First-principles data

DFT (r2SCAN) run on amorphous InGaZnO4 (cooled at 270 K/ps), Ga atom (bonded to 4 O; 3.28 Å from the defect) at interstitial H (charge -1; as a hydroxyl; nearest metals Ga at 2.4 Å, In at 2.6 Å, In at 2.6 Å, Zn at 3.0 Å and Ga at 3.2 Å) (remark: not checked against measurements; a learned potential made the glass; it may ionize in a larger cell; metals trap two of the electrons, and in HSE06 such forms are almost never as stable as charge +1; includes a lasting rearrangement of the glass; without the cell's charged background, about 0.2 eV higher per unit of positive charge; with the core hole its sign may differ) finished: initial-state Ga 1s binding-energy shift (relative to its element's mean in the defect-free film) = -0.33 eV, initial-state Ga 1s binding-energy shift (relative to the same atom without the defect) = -0.02 eV